Calculated properties

Calculations on CaTi2F10 (C2, monoclinic) with r2SCAN yield a m*_DOS (electrons) of 22 m0, an effective density of states in the conduction band at 300 K of 2.6e+21 cm⁻³, a gap to the next-higher conduction band of 0.06 eV, an effective mass (holes) of 14 m0, an effective hole mass for density of states calculations of 11 m0 and a Nv at 300 K of 8.8e+20 cm⁻³. Calculations on Rb3Al2(PO4)3 (Cmc21, orthorhombic) with r2SCAN yield a m*_DOS (electrons) of 0.51 m0, an effective density of states in the conduction band at 300 K of 9.3e+18 cm⁻³, a gap to the next-higher conduction band of 1.78 eV, an effective hole mass for density of states calculations of 30 m0, a Nv at 300 K of 4.2e+21 cm⁻³ and an E(VB) − E(VB−1) of 0.00 eV.